gaseous W(vinyl)Cl5, name: pentachloro(vinyl)tungsten
functional: ωB97M-V//ωB97X-D3(BJ)
C 2p share of the orbital emptied by vertical ionization: 81 %
Cl 3p share of the orbital emptied by vertical ionization: 15 %
root-mean-square radius of the orbital emptied by vertical ionization: 1.7 Å

splitting of the Si–N linkage of Si(OSiH3)2(OH)-NHSiH3 (a molecular model of silicon oxynitride) by the F⁻ anion in aqueous media, associative pathway, 3 additional explicit waters, etchant concentration 1 mol/L
functional: ωB97M-V/SMD//B3LYP-D4
remark: this method missed its lab check; ωB97M-V's Si-N barriers are far below those from measured etch rates
gas-phase electronic part of the Gibbs energy barrier at 25 °C: -88.4 kJ/mol
continuum solvation part of the Gibbs energy barrier at 25 °C: 78.3 kJ/mol
zero-point part of the Gibbs energy barrier at 25 °C: 8.3 kJ/mol
thermal enthalpy part of the Gibbs energy barrier at 25 °C: -8.4 kJ/mol
entropic (-TΔS) part of the Gibbs energy barrier at 25 °C: 76.1 kJ/mol

a shorted capacitor of polar (Pca21) Hf0.5Zr0.5O2 (001) between Mo(110) electrodes, 8 cation planes thick, ordered alloy, bcc Mo strained to fit the film, abrupt single-domain model, polarization counted from cubic fluorite, with 1/2 O added for each outermost cation at its top interface, polarized toward the top interface, at the interface that the polarization points toward
functional: r²SCAN+rVV10
remark: not checked against measurements
distance from the film's outermost cations to the electrode's first plane: 2.70 Å
buckling of the electrode's first plane: 0.32 Å
Bader charge of the nearer half of the electrode: 3.63 e/nm²
mean Bader charge of the film's outermost O: -1.25 e
greatest height of the film's O beyond its outermost cations: 1.33 Å

HMe-amd adsorbed on Ni/Si-terminated NiSi(111), HMe-amd: N,N'-dimethylacetamidine
functional: optB88-vdW//rev-vdW-DF2
remark: the same calculation in rev-vdW-DF2 missed its lab check
adsorption energy (negative if bound): -2.48 eV
formation energy (against CH4(g), NH3(g) and H2(g)): 2.01 eV

ZB AsIn, Te incorporated on the As sublattice (Te_As), q = +1, n_def = 1 × 10²⁰ cm⁻³, no scattering by free carriers
functional: PBEsol (partly with r²SCAN force constants) + T-matrix and Boltzmann transport
remark: the same calculation in r2SCAN missed its lab check on dopants that give free carriers; the defect's scattering is probably a little low; the host's gap nearly or wholly closes in this functional
mean phonon-defect scattering rate (0.5 THz): 0.041 ns⁻¹
mean phonon-defect scattering rate (1 THz): 3.6 ns⁻¹
mean phonon-defect scattering rate (1.5 THz): 20 ns⁻¹
mean phonon-defect scattering rate (2 THz): 8.2 ns⁻¹

SiClOC(CH3)(CHC(CH3)(O))(a) → acac(a) + SiCl(a) on CoSi (100) with Co/Si termination, acac: acetylacetonate
functional: harmonic transition-state theory on RPBE//rev-vdW-DF2
remark: the saddle has no imaginary mode on a rigid slab
log10 of the forward rate constant in s⁻¹ (200 °C): 9.0
log10 of the forward rate constant in s⁻¹ (300 °C): 9.8
log10 of the forward rate constant in s⁻¹ (400 °C): 10.3
log10 of the backward rate constant in s⁻¹ (300 °C, per site at unit coverages): 10.3

aqueous conversion of [Ce(C2H4NO2)2(H2O)5]⁺ (tricapped trigonal prismatic, doublet, ligand bound by 2 amine N and 2 carboxyl O) to [Ce(C2H4NO2)2(H2O)6]⁺ (capped square antiprismatic, doublet, ligand bound by 1 amine N and 2 carboxyl O), balanced by liquid water; ligand, in any protonation state: glycinate
functional: ωB97M-V/SMD//B3LYP-D4 with no outer waters
remark: not checked against measurements
standard Gibbs energy change at 25 °C: 9.1 kJ/mol

amorphous HfO2 film surface with an areal OH density of 6.7/nm², reaction O-H* + HfCp(NMe2)3 → O-Hf(C5H5)(NMe2)2* + HNMe2 (HfCp(NMe2)3 = (cyclopentadienyl)tris(dimethylamido)hafnium) at a full inhibitor layer of isopropanol (bound by iPrOH + OH* → C3H7O* + H2O; 5.0 per nm²), 1.19 nm² surface unit cell, gas-phase pressure of 10 Pa
functional: transition-state theory on rev-vdW-DF2//r²SCAN+rVV10
remark: not checked against measurements; a surface atom is drawn up, over an unknown barrier; from a constrained structure, not a true saddle; one patch of a glass that a learned potential made; the final products' energy is unknown; with estimated vibrations
log10 of the net rate per site in s⁻¹, ignoring competing reactions (150 °C): -77.1
log10 of the net rate per site in s⁻¹, ignoring competing reactions (250 °C): -63.7
log10 of the net rate per site in s⁻¹, ignoring competing reactions (350 °C): -54.7

hexagonal GaN, In–vacancy complex (In_Ga–V_N), net magnetization 1 μB (q = +2), 0 μB (q = +1)
functional: DD-r²SCAN
remark: such values missed their lab check
vertical emission energy if radiative (electron capture at charge +2): 2.51 eV
vertical photoionization energy (hole release from charge +2): 1.18 eV

the gas-phase ligand exchange AlH(CH3)2 + SiH2Cl2 → Al(CH3)2Cl + SiH3Cl
functional: ωB97M-V//ωB97X-D3(BJ)
Eckart tunneling factor at the highest transition state (100 °C): 1
Eckart tunneling factor at the highest transition state (200 °C): 1
Eckart tunneling factor at the highest transition state (300 °C): 1
Eckart tunneling factor at the highest transition state (400 °C): 1

gas-phase reaction Ge(NEt2)2 → Ge(NEt2) + NEt2
functional: a collision-limit estimate on ωB97M(2)//PBE0-D3(BJ)
remark: not checked against measurements
log10 of an upper bound on the high-pressure rate constant in s⁻¹ (200 °C): -11.1
log10 of an upper bound on the high-pressure rate constant in s⁻¹ (300 °C): -5.6
log10 of an upper bound on the high-pressure rate constant in s⁻¹ (400 °C): -1.8

gaseous MoH(OSiH2OSiH2OH)(CO)5
functional: ωB97X-D3(BJ)
dipole moment: 2.04 D